DFT results

An O atom (bonded to 2 In and 1 Zn; 3.90 Å from the defect) at an O vacancy (charge 0; the missing O was bonded to 2 In and 1 Ga; nearest metals In at 1.7 Å, Ga at 1.7 Å, In at 1.8 Å, Zn at 3.4 Å and In at 3.8 Å) in amorphous InGaZnO4 of low density (4.75 g/cm³) was studied in r²SCAN (remark: not checked against measurements; a learned potential made the glass; with the core hole its sign may differ), where its ΔE_B(O 1s, initial state) with respect to the pristine-film O average equals -0.70 eV and its initial-state chemical shift of the O 1s XPS binding energy from the same atom's defect-free value equals -0.11 eV. Within r²SCAN, an O atom (bonded to 2 In and 2 Zn; 2.73 Å from the defect) at an O vacancy holding one H (charge +1; as H on metal; the missing O was bonded to 4 In; nearest metals In at 2.0 Å, In at 2.3 Å, In at 2.4 Å, In at 2.4 Å and In at 3.4 Å) in amorphous indium gallium zinc oxide with an atomic ratio of In:Ga:Zn = 3:1:2 (remark: not checked against measurements; a learned potential made the glass; the structure isn't a minimum in HSE06; includes a lasting rearrangement of the glass; without the cell's charged background, about 0.2 eV higher per unit of positive charge; with the core hole its sign may differ) is found to have a ΔE_B(O 1s, initial state) with respect to the pristine-film O average of 0.39 eV and an initial-state chemical shift of the O 1s XPS binding energy from the same atom's defect-free value of 0.06 eV.